Computed values

According to HISS, Pb replacing Pd (PbPd) in δ-Pd2Al3 (Pb doping level: 5.56%) has a density of states within about 0.4 eV of the Fermi level of 0.168 states/eV per atom.
At the MACE-MPA-0 (machine-learned potential) level, tetragonal La4InTe3 (No. 139) shows an elastic constant C44 of 10.95 GPa, a Poisson's ratio (Hill average) of 0.295, a longitudinal speed of sound in a polycrystal of 3.527 km/s, a transverse speed of sound in a polycrystal of 1.903 km/s and an elastic Debye temperature of 194.3 K.
According to r2SCAN meta-GGA, a neutral Cu vacancy (VCu) in tetragonal Ca4CuGa (No. 97) (24 atoms per supercell) has a mean outward shift of the defect site's first shell of neighbours of 0.097 Å and a largest shift of a host atom of 0.240 Å.
According to HISS, Ti6In2O (Fm-3m) has a calculated smallest direct gap of 0.427 eV and a hole mass (harmonic mean over directions) of 1.106 m_e.
According to HSE06+D3(BJ), trigonal ZrSn3S8 (No. 156) has a calculated widest gap near the Fermi level of 1.731 eV and a calculated gap between filled and empty levels of 1.731 eV.
According to HSEsol+SOC, tetragonal In4AlP4Sb(100) surface (No. 119) (slab thickness = 8.4 Å) has a calculated smallest direct gap of 1.316 eV.
According to TM, hexagonal PtCu3(0001) surface (No. 194) (slab thickness = 4.2 Å) (remark: doubtful) has a density of states within about 0.2 eV of the Fermi level of 0.456 states/eV per atom.
At the r2SCAN meta-GGA level, monoclinic W3Mo2Ge2Si8 (No. 12) shows a lattice constant a of 7.883 Å, a lattice constant b of 4.571 Å and a lattice constant c of 12.08 Å.
According to DFT (PBEsol), orthorhombic WMoIrAg(100) surface (No. 51) (slab thickness = 8.9 Å) has a work function of 5.06 eV.
According to r2SCAN meta-GGA, Sr replacing Ba (SrBa) (9-fold site) in tetragonal Ba3Hf2O7 (No. 139) (site fraction 1/6) has a calculated widest gap near the Fermi level of 4.188 eV and a calculated gap between filled and empty levels of 4.188 eV.
According to SCAN+rVV10, a neutral Co-on-Ti antisite defect (CoTi) in tetragonal TiMnIr2Co2Al2 (No. 115) (32 atoms per supercell) has a density of states within about 0.4 eV of the Fermi level of 0.261 states/eV per atom, a spin polarisation near the Fermi level of 53.63 %, a net spin moment of the cell of 25 μB and a largest spin moment on one atom of 3.413 μB.
At the DFT (PBEsol) level, rhombohedral Pb4S2SeTe(10-10) surface (No. 166) (slab thickness = 5.0 Å) shows an electron affinity of 4.04 eV.
At the HSE06 hybrid DFT level, SrMgPd2Ga (I-4m2) shows a density of states within about 0.4 eV of the Fermi level of 0.391 states/eV per atom.
At the PBEsol+DMFT level, hexagonal RhNi3(0001) surface (No. 194) (slab thickness = 6.1 Å) shows a largest lasting moment of a d shell in the paramagnet of 0.474 μB, a largest instantaneous moment of a d shell of 1.237 μB and a mass enhancement of the quasiparticles of 2.272.
According to HSEsol+SOC, a nanosheet of monoclinic HBiSe2O6 (No. 9) (1-layer) has an ionization energy of 7.02 eV.
At the B3LYP level, AlInGa6Te4Se4 (P1) shows a calculated band gap of 1.56 eV.